Simulation summary

r²SCAN+U+rVV10 gives Co2NpCl8 (space group C2/c) an other spins edge below the valence band top of 0.14 eV and an other spins edge above the conduction band bottom of 0.97 eV.
DFT (r2SCAN) gives La5Sc4Au4 (space group I4/m) an elastic constant (C11) of 72.1 GPa, an elastic constant (C12) of 36.3 GPa, an elastic constant (C13) of 44.1 GPa, an elastic constant (C33) of 66.1 GPa, an elastic constant (C44) of 24.2 GPa and an elastic constant (C66) of 13.8 GPa.